formula  symmetry  method  remark  Ba2MoO4–Ba2MoS4 mixing energy (I4/mmm endmembers as reference) [meV per atom]
Ba4Mo2S5O3  C2/m  PET-MAD-S 1.6 (machine-learned potential)  doubtful: the cell and its end members may not have kept one structure  17.98